Calculated properties

Task: estimate the HSE06 result for Sc2CoCGe (C2/m).
Answer: formation energy -0.36 eV per atom

Q: What does PBEsol give for BaScPd2Sb2 (P-3m1)?
A: The density of states within about 0.2 eV of the Fermi level is 0.405 states/eV per atom.

Q: What does PBEsol give for GdRhGa (C2/m)?
A: The density of states within about 0.2 eV of the Fermi level is 0.538 states/eV per atom, the spin polarisation near the Fermi level is -5.45 %, the largest spin moment on one atom is 6.789 μB and the energy relative to the P-62m structure is 82.40 meV/atom.

Q: What does PBEsol give for Ti8Ni3Ag (P4/mmm)?
A: The formation energy is -0.26 eV per atom.

Q: What does vdW-DF2 give for Li3CrH6 (C2/m) (remark: doubtful)?
A: The mean electron effective mass is 1.55 electron masses.

Q: What does optB88-vdW give for Ni2Cu4Al9 (P-3m1) (P = 20 GPa)?
A: The density of states within about 0.4 eV of the Fermi level is 0.210 states/eV per atom.

Task: estimate the B3LYP result for Ga4Al3As7 (R3) (P = 4 GPa) (remark: doubtful: the result may owe much to the strain of another method's geometry).
Answer: calculated band gap 2.65 eV

Q: What does PBEsol give for Rh5Mn (P4/mmm)?
A: The density of states within about 0.4 eV of the Fermi level is 1.293 states/eV per atom, the shear modulus (Hill average) is 174.5 GPa, the Young's modulus (Hill average) is 431.8 GPa, the elastic constant C11 is 542.8 GPa, the elastic constant C12 is 91.77 GPa and the elastic constant C13 is 185.1 GPa.

Q: What does rVV10 give for C14H20AgF12N2O2 (P2/c)?
A: The bulk modulus is 10 GPa.

Q: What does HSE06+D3(BJ) give for C2H2N6O4 (P21/c) (P = 4 GPa)?
A: The mean electron effective mass is 4.70 electron masses.

Q: What does r2SCAN give for Pd3InSn2 (P-6m2)?
A: The density of states within about 0.2 eV of the Fermi level is 0.452 states/eV per atom.

Q: What does r2SCAN+rVV10 give for antimony oxybromide (SbOBr) (P4/nmm)?
A: The mean electron effective mass is 0.36 electron masses.

Task: estimate the rev-vdW-DF2 result for alpha-ruthenium(III) iodide (R-3).
Answer: density of states within about 0.2 eV of the Fermi level 1.203 states/eV per atom

Task: estimate the PBEsol result for Al4B2As5Sb (P3m1) (same cell size and shape as Ga4B2As5Sb).
Answer: shear modulus (Hill average) 41.62 GPa, Young's modulus (Hill average) 106.7 GPa, elastic constant C11 135.3 GPa, elastic constant C12 46.72 GPa, elastic constant C13 46.50 GPa and elastic constant C33 188.7 GPa

Task: estimate the PBEsol result for CuBSSe (Cc) (ε_biax = -0.8% in the (100) plane).
Answer: hole mass (harmonic mean over directions) 0.348 m_e, median energy of the optical transitions 4.832 eV, energy relative to the unstrained cell 1.490 meV/atom and mean in-plane stress, positive in tension -1.905 GPa

Task: estimate the r2SCAN result for Co5Pd (P-3m1).
Answer: formation energy 0.05 eV per atom